{"compound": "the reaction Ta(N(CH3)2)5(g) + 3/2 [Al(N(CH3)2)3]2(g) → Al3Ta(s) + 9/2 HN(CH3)2(g) + 19/2 CH3NCH2(g) + 5/2 H2(g)", "method": "ωB97M-V with measured sublimation enthalpies and rev-vdW-DF2's formation energy of the solid", "remark": "this method missed its lab check", "ΔH(298 K) of reaction [eV]": 15.94}
{"compound": "a 6-atom Rh cluster on α-cristobalite SiO2(101) with 4.9 Cl per nm²", "method": "r²SCAN+rVV10", "remark": "this method missed its lab check; reactions weren't searched for, so a lower one may exist", "ΔE (surface-bond-breaking vs lowest-energy intact configuration) [eV]": -3.42}
{"compound": "the reaction TiI4* + AlCl2* → AlCl2I* + TiI3* on Al-terminated Al3Ti(110)", "method": "harmonic transition-state theory on RPBE//rev-vdW-DF2", "log₁₀(k1/s⁻¹), forward step, per site with θ = 1 for each adsorbed reactant, T = 200 °C": 7.8, "log₁₀(k1/s⁻¹), forward step, per site with θ = 1 for each adsorbed reactant, T = 300 °C": 8.5, "log₁₀(k1/s⁻¹), forward step, per site with θ = 1 for each adsorbed reactant, T = 400 °C": 9.1, "log10 of the reverse rate constant in s⁻¹ at 300 °C, per site at unit coverages": 7.0}
{"compound": "amorphous InGaZnO4 quenched at 270 K/ps", "system": "Ga atom (bonded to 4 O; 3.63 Å from the defect) at an O vacancy holding two H (charge 0; as two H on metals; the missing O was bonded to 3 Zn; nearest metals Zn at 1.6 Å, Zn at 2.1 Å, Zn at 2.3 Å, Zn at 3.1 Å and In at 3.7 Å)", "method": "r²SCAN", "remark": "not checked against measurements; a learned potential made the glass; with the core hole its sign may differ", "initial-state Ga 1s core-level binding energy shift relative to the Ga average in the defect-free film [eV]": -0.09, "Ga 1s binding energy shift in the initial-state approximation, relative to the same atom without the defect [eV]": -0.02}
{"compound": "bare Ru(0001)", "system": "C atom (bonded to 3 H and C) of intact adsorbed EtSH, coverage 0.99 per nm²", "method": "PBEsol ΔSCF on r²SCAN+rVV10 geometries", "remark": "its lab check passed, but had no case like this; at best metastable, as a reacted form is lower", "binding energy of the C 1s photoemission line (zero at the Fermi level, calibrated using one measured line) [eV]": 285.07}
{"compound": "clean (110) surface of molybdenum", "system": "surface Mo atom (bonded to 10 Mo, and to C and Co of the adsorbate; 0.1 Å above the adsorbate-free surface's top heavy atom; one of 2 alike) beside intact adsorbed CoCp2, surface coverage 0.89 nm⁻²", "method": "r²SCAN+rVV10", "remark": "partly dissociated, with a bond stretched by over 18%", "min. Mo-Mo bond distance [angstrom]": 2.64, "maximum Mo–Mo bond length [angstrom]": 3.34, "surface–adsorbate Mo–C bond length [angstrom]": 2.51, "surface–adsorbate Mo–Co bond length [angstrom]": 2.53}
{"compound": "Cu2O(100) with 5.6 bridging OH per nm² (a model of copper's native oxide)", "system": "MoCl5 adsorbed on a full inhibitor layer of (dimethylamino)trimethylsilane (bound by SiMe3(NMe2) + H* → SiC3H9* + C2H7N; 2.8 per nm²), less one molecule per cell,, 1.43 nm² cell, gas at 10 Pa", "method": "transition-state theory on HSE06-D3(BJ)//r²SCAN+rVV10", "remark": "not checked against measurements; its electronic state is in doubt; with estimated vibrations", "log10(equilibrium coverage) of the molecularly adsorbed species at 400 °C, as a fraction of sites and with reactions neglected": 0.0}
{"compound": "Si(110) surface with its remaining dangling bonds terminated by H", "system": "reaction P(SiH3)3(g) → P(SiH3)2* + SiH3* (dissociative adsorption) at two bonded surface atoms (bare Si and bare Si), surface supercell of 1.25 nm²", "method": "r²SCAN+rVV10", "d(P–Si) at the TS (bond formed) [angstrom]": 2.32, "d(Si–Si) at the TS (bond formed) [angstrom]": 2.71, "transition-state interatomic distance of the P–Si bond broken in the reaction [angstrom]": 2.43, "lower bound on the size of the imaginary frequency along the reaction coordinate at the TS [cm⁻¹]": 115}
{"compound": "reaction Ni(Cp)* → Ni(cyclo[CCHCHCHCH])* + H* on Ni-terminated δ-Ni2Si(100) (axes b < a < c)", "method": "optB88-vdW//rev-vdW-DF2", "remark": "this method puts whole depositions too far uphill", "energy of reaction with all species adsorbed separately [eV]": 0.72}
{"compound": "alpha-Al2O3", "space_group": "#167", "system": "Au_i, total magnetization (μB): 1 for q = 0, 0 for q = -1", "method": "r²SCAN", "remark": "one charge is never the lowest (negative U)", "offset ΔQ of the potential energy curve minima for charge states 0 and -1 [amu^½ Å]": 5.07, "max. atomic displacement, 0/-1 [angstrom]": 0.55}
{"compound": "the aqueous cleavage of the Si-O bond of Si(OSiH3)2(SiH3)-OSiH3 (a cluster model of silicon's native oxide) by HF with H3O⁺", "system": "3 further explicit waters, etchant at 1 mol/L, its parts already together, associative path", "method": "ωB97M-V/C-PCM//B3LYP-D4", "remark": "this method missed its lab check; the change with temperature is unreliable", "log₁₀(k_TST/s⁻¹) per bond (80 °C, [preassociated etchant] = 1 M)": 0.4}
{"compound": "O substituting for one Si atom in the outermost atomic layer of Si-terminated Mo3Si(110)", "system": "off-site relaxation of O", "method": "r²SCAN+rVV10 on rescaled rev-vdW-DF2 geometries", "remark": "the same calculation in rev-vdW-DF2 missed its lab check on pure metals", "substitution energy of O for Si (O referenced to gas-phase H2O minus H2, Si to solid Si) [eV]": 1.53, "seg. energy (ref. like site at depth 3.2 Å, negative favors this site) [eV]": -2.60}